Calculated properties

C15H11ClN2O3 (P-1, no. 2) / r²SCAN+rVV10 / calculated minimum vertical gap between the valence and conduction bands 3.45 eV